{"formula": "ordered Zr0.4Ti0.6N", "sg": "R-3m", "case": "-1% uniaxial strain along [1-100]", "xc": "GGA-PBE", "volume [Å³ per atom]": 10.6}
{"formula": "PdRu3GeSi3", "sg": "Pm", "xc": "r²SCAN", "density of states within about 0.2 eV of the Fermi level [states/eV per atom]": 0.444}
{"formula": "GeTi3O8", "sg": "P312", "case": "-4.5% uniaxial strain along [0001], other dimensions held", "xc": "PET-OMat-S+D3(BJ) (machine-learned potential)", "lowest optical phonon at the zone centre (negative if imaginary) [cm⁻¹]": -66.10}
{"formula": "PdAu6CuIn2", "sg": "P3m1", "xc": "MACE-MPA-0 (machine-learned potential)", "remark": "without LO-TO splitting", "highest zone-center phonon frequency [cm⁻¹]": 166}
{"formula": "ordered Ge2.5Si0.5N4", "sg": "R-3m", "xc": "PBEsol+D3", "hole mass (harmonic mean over directions) [m_e]": 0.740}
{"formula": "IrTiSi2", "sg": "Pmn21", "xc": "PET-OMat-S (machine-learned potential)", "formation energy [eV per atom]": -0.57}
{"formula": "CaMnO2", "sg": "C2/m", "xc": "PBE+U", "largest spin moment on one atom [μB]": 4.313}
{"formula": "YScInN3", "sg": "P3m1", "xc": "vdW-DF2", "shear modulus (Hill average) [GPa]": 72.05, "Young's modulus (Hill average) [GPa]": 184.9, "elastic constant C11 [GPa]": 280.0, "elastic constant C12 [GPa]": 88.05, "elastic constant C13 [GPa]": 63.24}
{"formula": "VWN2Se2", "sg": "P4/mmm", "case": "-3% biaxial strain in the (001) plane", "xc": "PBE+D3(BJ)", "net magnetic moment [μB per atom]": 0.05}
{"formula": "ScMnCo", "sg": "Imma", "xc": "PET-OMat-S (machine-learned potential)", "remark": "not the ground state; without LO-TO splitting", "highest zone-center phonon frequency [cm⁻¹]": 313}
{"formula": "GST-124", "case": "2D form, +3% biaxial strain in its plane", "xc": "MS2", "calculated band gap [eV]": 0.17}
{"formula": "ordered SnTe0.5S0.5", "sg": "P4/mmm", "xc": "GGA-PBEsol", "elastic constant C44 [GPa]": 15.83, "Poisson's ratio (Hill average)": 0.262, "longitudinal speed of sound in a polycrystal [km/s]": 4.005, "transverse speed of sound in a polycrystal [km/s]": 2.274, "elastic Debye temperature [K]": 247.2}